PdAl2 (Fm-3m), Li on the Al site, 1 in every 32 substituted | DFT-r2SCAN | lattice constant a 5.903 Å | mean distance from the doped site to its 4 nearest neighbours 2.591 Å | change in volume per atom 0.047 %
pyrite-type PbO2 (Pa-3), C on the O site, 1 in every 16 substituted | DFT-r2SCAN | lattice constant a 5.477 Å | mean distance from the doped site to its 3 nearest neighbours 2.032 Å | change in volume per atom 6.268 %
BaSnO3 (I4/mcm) | DFT-PBEsol | lattice constant a 5.833 Å | lattice constant c 8.250 Å
Ni2As (Fm-3m) | DFT-r2SCAN | lattice constant a 5.421 Å | density 8.019 g/cm³ | mean distance to the nearest neighbour 2.347 Å | shortest distance between two atoms 2.347 Å
Na2AgSbBr6 (R3) | DFT-r2SCAN | lattice constant a 7.292 Å | lattice constant c 19.64 Å
AgAl5 (P-3m1), Pb on the Al site (site 1 of 3), 1 in every 20 substituted | DFT-r2SCAN | lattice constant a 2.904 Å | lattice constant c 13.83 Å | mean distance from the doped site to its 12 nearest neighbours 2.953 Å | change in volume per atom 4.133 %
BaRhIrSn2 (I-4m2), K on the Ba site, 1 in every 5 substituted | DFT-r2SCAN | lattice constant a 4.466 Å | lattice constant c 12.05 Å | mean distance from the doped site to its 16 nearest neighbours 3.661 Å | change in volume per atom -0.727 %
Hf2Ru (I4/mmm) | DFT-r2SCAN | lattice constant a 3.244 Å | lattice constant c 10.47 Å | density 13.80 g/cm³ | mean distance to the nearest neighbour 2.793 Å | mean distance from Hf to its 14 nearest neighbours 3.091 Å
Cd5Zn3S3Se5 (P3m1), Ga on the Cd site (site 1 of 5), 20% Ga-doped | DFT-r2SCAN | lattice constant a 4.143 Å | lattice constant c 26.84 Å | mean distance from the doped site to its 4 nearest neighbours 2.454 Å | change in volume per atom -0.980 %
Pt2AuZn3 (P4/mmm) | DFT-r2SCAN | lattice constant a 2.871 Å | lattice constant c 10.68 Å | density 14.77 g/cm³ | mean distance to the nearest neighbour 2.671 Å | shortest distance between two atoms 2.641 Å
Ti2NbSn (P42/mmc), Zr on the Nb site, 1 in every 8 substituted | DFT-r2SCAN | lattice constant a 5.302 Å | lattice constant c 5.212 Å | mean distance from the doped site to its 2 nearest neighbours 2.687 Å | change in volume per atom 0.945 %
Na3Ca3AlSb4 (P63mc), Bi on the Ca site, 1 in every 12 substituted | DFT-r2SCAN | lattice constant a 10.09 Å | lattice constant c 7.620 Å | change in volume per atom 0.906 %
C38-type MnAlGe, Fe on the Ge site, 1 in every 8 substituted | DFT-PBEsol | lattice constant a 3.818 Å | lattice constant c 5.852 Å | mean distance from the doped site to its 9 nearest neighbours 2.454 Å | change in volume per atom -1.083 %
Zn7S4Se3 (Cm) | DFT-r2SCAN | lattice constant a 16.96 Å | lattice constant b 3.895 Å | lattice constant c 9.533 Å
Hf2ZrNbS8 (P-3m1), P on the S site (site 1 of 4), 1 in every 24 substituted | r2SCAN+D3(BJ) | lattice constant a 3.581 Å | lattice constant c 23.20 Å | mean distance from the doped site to its 3 nearest neighbours 2.561 Å | change in volume per atom -1.016 %
La2Pd4AgSi3 (P-4m2), Al on the Si site (4-fold site), 1 in every 12 substituted | DFT-r2SCAN | lattice constant a 4.322 Å | lattice constant c 10.23 Å | mean distance from the doped site to its 4 nearest neighbours 2.764 Å | change in volume per atom 0.455 %